Within PBEsol+D3(BJ), BiCs2F6In (space group No. 225) is found to have an electron effective mass m* of 0.38 m₀.
Al5As7Ga2 (space group No. 5) (ε_biax = -3% in the (100) plane) was studied in PBEsol, where its electron effective mass m* equals 0.33 m₀.
Ga3In5S2Se6 (space group No. 156) (+0.8% [0001] uniaxial strain) was studied in PBE+D3(BJ), where its electron effective mass m* equals 0.10 m₀.
Within PBE, O5Ta2 (space group No. 59) (-0.75% [010] uniaxial strain) is found to have an electron effective mass m* of 0.47 m₀.
N2Sr2Zn (space group No. 139) (ε_biax = -1% in the (100) plane) was studied in LDA (remark: doubtful), where its electron effective mass m* equals 0.56 m₀.
Within mBJ, Cr2MgO4 (space group No. 141) (ε_biax = +2% in the (001) plane) (remark: doubtful) is found to have an electron effective mass m* of 1.92 m₀.
Within PBEsol, AlInO3 (space group No. 155) (+2.25% [0001] uniaxial strain) is found to have an electron effective mass m* of 0.26 m₀.
BaHfMgO6Ti (space group No. 47) was studied in PBEsol, where its electron effective mass m* equals 0.48 m₀.
ordered Hf0.5Ti0.5Br4 (space group No. 3) was studied in PBE+D3(BJ) (remark: doubtful), where its electron effective mass m* equals 3.35 m₀.
Within LDA, Al2GaN4Y (space group No. 6) (cell parameters taken from InGaAl2N4) is found to have an electron effective mass m* of 0.29 m₀.
GaInO3 (space group No. 161) (ε_biax = +1.5% in the (0001) plane) was studied in AM05, where its electron effective mass m* equals 0.15 m₀.
Within PBE, SnSi5C6 (space group Cm) is found to have an electron effective mass m* of 0.30 m₀.